Computed values

Ru₃YSi₂ [P6/mmm] (+1% biaxial strain in the (10-10) plane) was studied in DFT (r2SCAN), where its strain energy equals 3.082 meV/atom and its average in-plane stress (σxx + σyy)/2 (tensile > 0) equals 3.216 GPa.
Within SevenNet-l3i5 (machine-learned potential), AlHf2NbO8 [I-4m2] (-2.4% biaxial strain in the (001) plane) is found to have a strain energy of 15.73 meV/atom and an average in-plane stress (σxx + σyy)/2 (tensile > 0) of -8.716 GPa.
Al₄FeMn₃ [P4/mmm] (-4.5% uniaxial strain along [001]) was studied in DFT (LDA), where its strain energy equals 6.877 meV/atom and its uniaxial stress σ (positive in tension) equals -2.517 GPa.
cubic Laves phase Al₂Ho (+3.6% uniaxial strain along [001]) was studied in PET-OMat-S (machine-learned potential) (remark: not the ground state), where its strain energy equals 11.72 meV/atom and its uniaxial stress σ (positive in tension) equals 5.012 GPa.
PdV₅ [C2/m] (-0.75% biaxial strain in the (001) plane) was studied in MEAM (force field) (remark: doubtful: it relaxed to a cell whose proportions differ from the given one's by over 8%), where its strain energy equals 1.152 meV/atom and its average in-plane stress (σxx + σyy)/2 (tensile > 0) equals -1.766 GPa.
Within DFT (r2SCAN), NbLa₂LiO₆ [P2₁/c] (+1% uniaxial strain along [001], other dimensions held) is found to have a strain energy of 0.634 meV/atom and a uniaxial stress σ (positive in tension) of 1.907 GPa.
GaIn₄AsSb₄ [Imm2] (+0.8% biaxial strain in the (001) plane) was studied in DFT-PBEsol (remark: doubtful), where its strain energy equals 0.739 meV/atom.
Within SevenNet-0+D3(BJ) (machine-learned potential), Sr2NbN3 [C2/c] (+2% biaxial strain in the (001) plane, other dimensions held) is found to have a strain energy of 6.814 meV/atom and an average in-plane stress (σxx + σyy)/2 (tensile > 0) of 2.949 GPa.
Within MEAM (force field), AlN [Fm-3m] (-1% uniaxial strain along [110]) is found to have a strain energy of 1.465 meV/atom and a uniaxial stress σ (positive in tension) of -5.532 GPa.
PtSnTiS₆ [P3m1] (-0.8% biaxial strain in the (0001) plane) was studied in rev-vdW-DF2, where its strain energy equals 1.447 meV/atom and its average in-plane stress (σxx + σyy)/2 (tensile > 0) equals -1.395 GPa.
Within PET-OMAD-S (machine-learned potential), InCuBa₂O₃S [P4/nmm] (+1.5% shear strain between [110] and [001]) (remark: doubtful: the cells may differ in a second way, such as a distortion that only some of them made, so their differences needn't come from the stated change) is found to have a strain energy of 0.525 meV/atom.
Within DFT-PBEsol, NbZnLaBaO₆ [P1] (-1% uniaxial strain along [001]) is found to have a strain energy of 0.753 meV/atom and a uniaxial stress σ (positive in tension) of -1.769 GPa.
Within CHGNet 0.3.0 (machine-learned potential), Cs2AgBiBr6 [Fm-3m] (+3% biaxial strain in the (111) plane) is found to have a strain energy of 2.624 meV/atom and an average in-plane stress (σxx + σyy)/2 (tensile > 0) of 0.354 GPa.
Within DFT (r2SCAN), SnSi₄ [I4̄m2] (+1% biaxial strain in the (001) plane) is found to have a strain energy of 2.105 meV/atom and an average in-plane stress (σxx + σyy)/2 (tensile > 0) of 1.464 GPa.
tetragonal Zn₃P₂ (-2% biaxial strain in the (001) plane) was studied in PET-OMAD-S+D3(BJ) (machine-learned potential), where its strain energy equals 4.883 meV/atom and its average in-plane stress (σxx + σyy)/2 (tensile > 0) equals -2.300 GPa.
Within EAM (force field), Ni₃Cu₃Mo₂ [P6̄m2] (+1.2% shear strain between [0001] and [11-20]) (remark: doubtful: the cells may differ in a second way, such as a distortion that only some of them made, so their differences needn't come from the stated change) is found to have a strain energy of -5.377 meV/atom and a shearing stress of -0.249 GPa.
X2-Y₂SiO₅ [C2/c] (+1.5% biaxial strain in the (010) plane) was studied in DFT (r2SCAN), where its strain energy equals 4.367 meV/atom and its average in-plane stress (σxx + σyy)/2 (tensile > 0) equals 3.676 GPa.
InAgTeS [I2₁2₁2₁] (+2% uniaxial strain along [100]) was studied in DFT-PBEsol, where its strain energy equals 0.798 meV/atom and its uniaxial stress σ (positive in tension) equals 0.474 GPa.
Within DFT (LDA), In3PAsSb [Pm] (+2% biaxial strain in the (001) plane, other dimensions held) is found to have a strain energy of 9.503 meV/atom and an average in-plane stress (σxx + σyy)/2 (tensile > 0) of 2.526 GPa.
C₂₀H₁₉NO₄ [P1̄] (-1.2% biaxial strain in the (010) plane) was studied in rVV10, where its strain energy equals 0.016 meV/atom and its average in-plane stress (σxx + σyy)/2 (tensile > 0) equals -0.158 GPa.
Within PET-OMat-S (machine-learned potential), GaIn₅P₆ [P3m1] (+2% biaxial strain in the (0001) plane) is found to have a strain energy of 8.104 meV/atom and an average in-plane stress (σxx + σyy)/2 (tensile > 0) of 2.465 GPa.
Within DFT-PBEsol, Al₂Ga₂AgCu₃Te₈ [C2] (+1.6% biaxial strain in the (001) plane) is found to have a strain energy of 4.138 meV/atom and an average in-plane stress (σxx + σyy)/2 (tensile > 0) of 1.464 GPa.
Within Tersoff (force field), zinc-blende SiGe [F-43m] (+2% uniaxial strain along [001], other dimensions held) is found to have a strain energy of 3.711 meV/atom and a uniaxial stress σ (positive in tension) of 2.766 GPa.
Within DFT (r2SCAN), PtZrSi [Pnma] (+3.6% uniaxial strain along [100], other dimensions held) is found to have a strain energy of 18.62 meV/atom and a uniaxial stress σ (positive in tension) of 9.614 GPa.
Within PET-MAD-S 1.6 (machine-learned potential), NbPdSi [Pnma] (+2% uniaxial strain along [100], other dimensions held) is found to have a strain energy of 4.817 meV/atom and a uniaxial stress σ (positive in tension) of 5.019 GPa.
Within DFT (r2SCAN), beta-Cr₂N [P3̄1m] (+3% uniaxial strain along [1-100], other dimensions held) (remark: doubtful) is found to have a strain energy of 12.51 meV/atom.
PbCuSc [P6̄2m] (+1.6% biaxial strain in the (10-10) plane) was studied in PET-MAD-S 1.6 (machine-learned potential), where its strain energy equals 4.431 meV/atom and its average in-plane stress (σxx + σyy)/2 (tensile > 0) equals 2.258 GPa.
Lu2SSe2 [Immm] (+2% uniaxial strain along [001], other dimensions held) was studied in SevenNet-0 (machine-learned potential), where its strain energy equals 1.625 meV/atom and its uniaxial stress σ (positive in tension) equals 0.954 GPa.
Within MEAM (force field), Rh (+2% biaxial strain in the (110) plane, other dimensions held) is found to have a strain energy of 21.04 meV/atom and an average in-plane stress (σxx + σyy)/2 (tensile > 0) of 11.66 GPa.
Within r2SCAN+D3(BJ), γ-InSe [R3m] (+1% uniaxial strain along [1-100]) is found to have a strain energy of 0.532 meV/atom and a uniaxial stress σ (positive in tension) of 0.604 GPa.
Within GFN1-xTB (tight binding), Ga6AlInAs7Sb [Cm] (-0.5% uniaxial strain along [001]) is found to have a strain energy of 0.149 meV/atom and a uniaxial stress σ (positive in tension) of -0.377 GPa.
Sn₂Nb₅V [P4̄m2] (+1.6% biaxial strain in the (100) plane, other dimensions held) was studied in PET-OMat-S (machine-learned potential), where its strain energy equals 8.698 meV/atom and its average in-plane stress (σxx + σyy)/2 (tensile > 0) equals 4.589 GPa.